First-principles data

## wurtzite cadmium telluride(101̄0) surface [P6₃mc], 12.1 Å thin film
DFT (PBE) results
surface formation energy: 0.18 J m-2

## AuAg₃Mg₄ [Im3̄m]
PBE+D4 results
average volume per atom: 18.0 Å3/atom

## SiGe₂N₄(010) surface [P2₁/m], 4.5 Å thin film
DFT (PBEsol) results
mean NN distance: 1.732 angstrom
geometric slab thickness excluding atomic radii: 3.742 angstrom
separation of the closest pair of atoms: 1.625 angstrom

## B3 beryllium sulfide, As dopant on a S site, dopant: As, 6.25%
r2SCAN meta-GGA results
lattice constant a: 4.887 angstrom
average of the 4 shortest interatomic distances from the doping site: 2.201 angstrom
lattice volume change on a per-atom basis: 1.143 %